DFT results

crystal & theory & remark & result \\
\hline
MoV deposited on ZrO2 & r²SCAN & a learned potential made the glass; this method failed a lab check: effective work function on HfO₂ & metal gate effective work function 3.96 eV \\
Pt3Sc on amorphous SiO2 & r²SCAN & a learned potential made the glass & metal gate effective work function 4.46 eV; workfunction of the detached gate metal 4.10 eV; work of separation with slabs frozen at the interface geometry 1.07 J/m² \\
RuTi deposited on ZrO2 & r²SCAN & a learned potential made the glass; this method failed a lab check: effective work function on HfO₂ & metal gate effective work function 3.89 eV \\
Cd3Ti deposited on SiO2 & r²SCAN & a learned potential made the glass & metal gate effective work function 3.71 eV; workfunction of the detached gate metal 3.87 eV; work of separation with slabs frozen at the interface geometry 0.164 J/m² \\
Pt3Au deposited on ZrO2 & r²SCAN & a learned potential made the glass; this method failed a lab check: effective work function on HfO₂ & metal gate effective work function 5.01 eV \\
Ir deposited on HfSiO4 & r²SCAN & a learned potential made the glass; this method failed a lab check: effective work function on HfO₂ & metal gate effective work function 5.17 eV \\
MgMo deposited on HfSiO4 & r²SCAN & a learned potential made the glass; this method failed a lab check: effective work function on HfO₂ & metal gate effective work function 3.74 eV \\
Nb3Ru on amorphous Al2O3 & r²SCAN & a learned potential made the glass; this method failed a lab check: effective work function on HfO₂ & metal gate effective work function 3.77 eV \\
Sb3Pt deposited on HfO2 & r²SCAN & a learned potential made the glass; this method failed a lab check: effective work function on HfO₂ & metal gate effective work function 4.80 eV \\